Calculated properties

V₂Se in P4/nmm was studied in r2SCAN+rVV10, where its ρ_calc equals 6.30 g/cc, its ΔE vs. competing phases equals 172 meV atom⁻¹, its E_coh per atom equals 4.73 eV atom⁻¹ and its DOS at EF equals 0.51 per eV per atom.

Within r2SCAN+rVV10, minyulite (KAl₂(PO₄)₂F·4H₂O) is found to have a compression modulus of 61 GPa.

Within r2SCAN, a rock salt HoAs(100) slab is found to have an E_surf of 0.8 J m-2.

bixbyite La₂O₃ was studied in r2SCAN+U, where its ρ_calc equals 5.87 g/cc. When it is measured, the density is 5.898 g/cm³ (cubic).

Within r2SCAN, an ordered In₀.₅Al₀.₅BO₃(101̄4) slab in R3̄ is found to have a VBM depth below vacuum of 7.5 eV.

Within r2SCAN, a TaRu₇(0001) slab in P6̄m2 is found to have an E_surf of 2.6 J m-2.

Within r2SCAN, WO3 in P4/nmm is found to have a formation energy per atom of -2.3 eV atom⁻¹. Measurements on WO3 (P21/c) find a formation enthalpy of -201.45 kcal/mol (298 K, yellow form).

LiAgAl2Se4 in I-4 was studied in r2SCAN, where its magnetic moment equals 0.0 μB per atom.

Within HSE06, with r2SCAN's spin-orbit correction, MgHgSi2P4 in I-4 is found to have a calculated energy gap of the cell's light-absorbing material of 2.19 eV.

Within r2SCAN, V4Mo3Al in P4/mmm is found to have a shear modulus G of 69 GPa and a Young's modulus (Y) of 187 GPa.

Within diffusion Monte Carlo on cohesion (with LDA's fixed nodes), Na₂H₄Te₂O₇ in P1̄ is found to have an E_coh (DMC) of 3.63 eV atom⁻¹.

CuTiF6 in P-1 was studied in r2SCAN+U+rVV10, where its maximum local magnetic moment equals 0.80 Bohr magnetons, its magnetisation μ0M equals 0.00 T and its energy of the lowest non-ferromagnetic order relative to the ferromagnetic state equals -2 meV per magnetic atom.

Rh2O3(II)-type Al₂O₃ was studied in derived from r2SCAN and from diffusion Monte Carlo on cohesion (with LDA's fixed nodes), where its cohesive energy per unit volume from diffusion Monte Carlo equals 0.763 eV/Å³.

a CaCu₃Ti₄O₁₂(100) slab in Im3̄ was studied in r2SCAN, where its E_surf equals 1.1 J m-2.

ordered K₁.₅Na₀.₅PO₃F in P3̄m1 was studied in r2SCAN, where its shear modulus G equals 18 GPa and its Young's modulus (Y) equals 46 GPa.

Within r2SCAN, CaAlSiH in P3m1 is found to have a V/N of 17 Å3/atom.

Nb₄VS₈ in P6₃/mmc was studied in r2SCAN+rVV10, where its V/N equals 18 Å3/atom.

Within HSE06, Ac₂MnO₅ in Pnma is found to have a calculated Eg^dir of 4.02 eV.

Ti₅In₂Sb in Fmmm was studied in r2SCAN+rVV10, where its shear modulus G equals 60 GPa and its Young's modulus (Y) equals 151 GPa.

Cs₃SbH₂ in P1̄ was studied in r2SCAN, where its shear modulus G equals 4 GPa and its Young's modulus (Y) equals 12 GPa.

Ti5Ge2Sb2 in Cmce was studied in r2SCAN, where its ρ_calc equals 6.43 g/cc, its ΔE vs. competing phases equals -3 meV atom⁻¹, its E_coh per atom equals 4.70 eV atom⁻¹ and its DOS at EF equals 0.56 per eV per atom.

Within r2SCAN, Tm₆IO₁₂ in R3̄ is found to have a formation energy per atom of -3.3 eV atom⁻¹.

Within r2SCAN+rVV10, Sr3Ga2O6 in I4/mmm is found to have a ρ_calc of 5.59 g/cc, a ΔE vs. competing phases of 3 meV atom⁻¹ and an E_coh per atom of 5.35 eV atom⁻¹.

Within HSE06, Sr5Si2N6 in C2/c is found to have a calculated Eg^dir of 2.64 eV.

a Li₆CuGa₂(213̄1) slab in R3̄m was studied in r2SCAN, where its WF equals 2.8 eV.

Mg₂Fe₃Ga in P6₃/mmc was studied in r2SCAN, where its shear modulus G equals 50 GPa and its Young's modulus (Y) equals 126 GPa.

Within r2SCAN, L12-ordered CoNi₃ is found to have a V/N of 11 Å3/atom.

Within r2SCAN, Zr₆Nb₂O₁₇ in C2 is found to have a formation energy per atom of -3.5 eV atom⁻¹.

ScFe₆Sn₆ in P6/mmm was studied in r2SCAN, where its compression modulus equals 107 GPa.

ScAlTe₃ in Cmc2₁ was studied in r2SCAN+rVV10, where its calculated band gap equals 0.9 eV.

a Pd₄Au₄Cd(411) slab in I4/mmm was studied in r2SCAN, where its WF equals 5.0 eV.

a Ta₂V₂C₃(001) slab in C2/m was studied in r2SCAN, where its E_surf equals 2.4 J m-2.